DFT results

Formula  Symmetry  Case  Functional  Remark  Result
Co2 Hf4 Ni1 Pd1  Pmm2  m/n superlattice, m = 1, n = 1  GGA-PBEsol  -  volume per atom 16.0 A^3/atom
WNbS4  P-6m2  -  r2SCAN+D3(BJ)  -  unit-cell edge length a 3.247 Å; lattice parameter c 12.24 Å; volumetric mass density 6.019 g/cc; mean distance to the closest neighbouring atom 2.436 Å; mean bond length at the S site for 3-fold coordination 2.436 Å
Fe1 Mn4  I4/m  -  GGA-PBEsol  -  volume per atom 10.6 A^3/atom
As1 Ir1 La1 Ru1 Si1  P4mm  m/n superlattice, m = 1, n = 1  r²SCAN  -  optical reflectivity at a wavelength of 589 nm 42.26 %; n(589 nm) 3.348; optical constant k at λ = 589 nm 2.071; n(193 nm) 2.084; optical constant k at λ = 193 nm 2.021
Ba1 Cu1 Si2  Cmcm  -  LDA  doubtful: it includes the strain energy of another functional's geometry  formation enthalpy -0.33 eV/atom
In1 Sb2 Se1  -  two-dimensional structure  r2SCAN+D4  -  density of electronic states g(E) within roughly 0.2 eV on either side of the Fermi level 0.582 states/eV per atom
ZrPdGa  P63/mmc  -  r²SCAN  -  density of electronic states g(E) within roughly 0.4 eV on either side of the Fermi level 0.532 states/eV per atom; arithmetic mean of the Voigt and Reuss shear moduli 50.98 GPa; VRH-averaged elastic modulus E 136.3 GPa; elastic stiffness coefficient c11 260.1 GPa; elastic stiffness coefficient c12 106.1 GPa; elastic stiffness coefficient c13 103.8 GPa
Cd1 Mg4 Ti2 Zn1  P4/mmm  m/n superlattice, m = 1, n = 1  GGA-PBEsol  not the ground state; doubtful: the cells may be in different spin or electronic states, so their differences needn't come from the stated change  density of electronic states g(E) within roughly 0.4 eV on either side of the Fermi level 0.809 states/eV per atom
Cd1 K2 Pb1 Rb2 Sn1 Zn1  Cm  m/n superlattice, m = 1, n = 1  HSE  -  volume per atom 40.2 A^3/atom
SiS2  -  sheet, two layers, parallel, S over S  PBEsol+D3(BJ)  -  calculated minimum direct energy gap 1.867 eV
Co1 Ni1 Si3 Ta1  R3m  -  SevenNet-l3i5 (machine-learned potential)  doubtful: it relaxed to a cell whose proportions differ from the given one's by over 8%  volume per atom 14.1 A^3/atom
As1 Mg1 P1  C222  m/n superlattice, m = 2, n = 2  SG4  -  harmonic mean of the directional hole effective masses 0.262 mₑ; arithmetic mean of the Voigt and Reuss shear moduli 16.19 GPa; VRH-averaged elastic modulus E 43.37 GPa; Poisson's ratio (Hill) 0.340; longitudinal acoustic velocity (polycrystalline average) 4.525 km/s; speed of sound (shear waves, polycrystal) 2.229 km/s